DFT results

Compound  Symmetry  Case  Functional  Remark  Ionization energy [eV]
rhombohedral Al2SeS  R3m, rhombohedral  2D sheet, layer count 1  PBE+D3(BJ)  doubtful  6.0